{"compound": "Li4AgCl5", "space_group": "R3m", "system": "+2% uniaxial strain along [1-100], other dimensions held", "method": "HSE", "calculated smallest direct gap [eV]": 4.202}